DFT results

| Crystal | System | Functional | Bader partial charge on the reacting Ni atom in the transition-state structure [e] | Bader partial charge on the reacting Al atom in the transition-state structure [e] | Bader partial charge on the reacting N atom in the transition-state structure [e] | Bader partial charge on the reacting H atom in the transition-state structure [e] |
|---|---|---|---|---|---|---|
| pristine (110) surface of NiAl | reaction aniline → NHPh* + H* (by N-H scission), 0.92 nm² periodic slab model | r²SCAN+rVV10 | -1.71 | 1.93 | -1.35 | 0.00 |